We ran PBEsol on r2SCAN+rVV10 geometries on Ruddlesden-Popper Sr2TiO4 with 1 K_Sr + 1 Ta_Ti in a supercell of 4 formula units (lowest arrangement found, stress-free, space group Pmm2, the ideal Ruddlesden-Popper cell's axes a ≤ b) (remark: not checked against measurements) and found that its avg. O Born effective charge (BEC, aa component) is -2.89 e, its mean O BEC along b is -2.89 e and its mean cc component of the Born effective charge tensor of O is -2.59 e.
We ran RPBE on Cl at the (10-12)[1-210] symmetric tilt grain boundary of hcp Ru (one impurity atom per 0.69 nm²) (remark: only its sign in r2SCAN was checked against measurements) and found that its solute-induced change in the work of separation per solute atom in the Rice-Wang model, lowest-energy site on either fracture surface (negative = embrittling) is -5.30 eV.
When a short-circuited SrRuO3/PbTiO3/SrRuO3 (001) capacitor with a tetragonal P4mm film and SrO-terminated electrodes (25 cation planes thick, ending in TiO2, cubic perovskite SrRuO3 strained to fit the film, abrupt single-domain model, planes counted from the interface that the polarization points away from) is calculated with r2SCAN+rVV10 (remark: not checked against measurements), the layer-resolved out-of-plane cation–anion polar shift (cation layer 19) is 0.23 Å, the layer-resolved out-of-plane cation–anion polar shift (cation layer 20) is 0.28 Å, the layer-resolved out-of-plane cation–anion polar shift (cation layer 21) is 0.22 Å, the layer-resolved out-of-plane cation–anion polar shift (cation layer 22) is 0.28 Å, the layer-resolved out-of-plane cation–anion polar shift (cation layer 23) is 0.22 Å and the layer-resolved out-of-plane cation–anion polar shift (cation layer 24) is 0.27 Å.
We ran r2SCAN+rVV10 on a single K atom adsorbed on a suspended 2H-WSe2 monolayer (remark: a shallow level, mostly set by the cell's size; depends on the cell's size; such values missed their lab check) and found that its transition level ε(+1/0) measured from the VBM is 1.35 eV, its transition level ε(+1/0) measured down from the CBM is 0.35 eV and its position of the +1/0 defect transition level relative to E_vac is -3.99 eV.
We ran r2SCAN+rVV10 on the etch step Cl2(g) → Cl (on a further Si and a further Si) + Cl (on a further Si), with the surface's Si-Si parted (the first reaction of Cl2 near the Si-Si back bond of (*Si)SiCl3; once the site has reacted with 2 HCl) on H-terminated Si(100)-(2×1), one H per dimer atom (1.18 nm² surface cell) and found that its Cl-Cl interatomic distance at the saddle point, a bond the reaction breaks is 2.29 Å and its minimum possible magnitude of the TS imaginary frequency is 94 cm-1.
We ran r2SCAN+rVV10//rev-vdW-DF2 on Ti(CH3)2Cp2 adsorbed on Si-terminated TiSi(210) (axes b < c < a) (remark: the same calculation in rev-vdW-DF2 missed its lab check on binding energies) and found that its Gibbs free energy change on adsorption (harmonic) at 200 °C and 10 Pa is 0.24 eV, its Gibbs free energy change on adsorption (harmonic) at 300 °C and 10 Pa is 0.51 eV and its Gibbs free energy change on adsorption (harmonic) at 400 °C and 10 Pa is 0.79 eV.
We ran r2SCAN + Boltzmann transport with a constant mean free path on ZnMgY [No. 189] (relaxed using the r2SCAN functional) (remark: this method missed its lab check; so anisotropic that a polycrystal's value can lie far from the mean) and found that its 1/(e·abs(mean R_H)) at 295 K is 1.46 ×10²² cm⁻³ and its μ_H/λ at 295 K (mean free path λ in nm) is 2.59 cm2/V·s.
We ran r2SCAN+rVV10 on the band of the antisymmetric C-H stretch of CH3 bonded to N (the 2nd highest in wavenumber of 3 such; one mode per cell) at the reacting site after the step O-H* + Hf(NEtMe)4 → O-Hf(NEtMe)3* + HNEtMe on Ge(100)-(2×1), with one OH and one H on each dimer, and every OH on the same side of the row (1.3 nm² cell) (remark: the product may have lower forms) and found that its ω_harm is 3049 cm-1, its anharmonic wavenumber estimated from a Morse potential is 2919 cm-1 and its harmonic band position after H → D exchange is 2256 cm-1.
When the reaction Si-O + HF → Si-F + H-O of one molecule with one Si-O bond in amorphous SiO2 of low density (at one 1.63 Å bond picked for a low product, with the attacked Si bonded to 4 O, and the leaving O to 2 Si at an angle of 160° to the bond, before the molecule comes) is calculated with r2SCAN+rVV10 (remark: the glass is a bond-switching model), the atoms-in-molecules (AIM) charge on the Si undergoing attack is 3.26 e and the Bader charge on the leaving O atom is -1.64 e.
We ran RPBE on the hop of a single Si impurity into an adjacent Ir vacancy in Ir [No. 225] (migration path of 2.72 Å, initial-to-final site vector (0, 0.5, 0.5) in crystal coordinates) (remark: not checked against measurements) and found that its migration energy E_m is 0.16 eV.
When OH⁻ formation from Ba(OH)2 by gas-phase DEA with loss of neutral Ba(OH) is calculated with B2GP-PLYP-D3(BJ)//ωB97X-D3(BJ) (remark: not checked against measurements), the thermodynamic threshold energy at 0 K is 2.70 eV.
We ran ωB97M-V//ωB97X-D3(BJ) on the gas-phase dissociation AuMe(C2H4)⁻ → Au(C2H4)⁻ (as loosely held pieces) + CH3 (remark: not checked against measurements; unsure, as CCSD(T) disagrees) and found that its dissociation energy D_0 is 1.77 eV.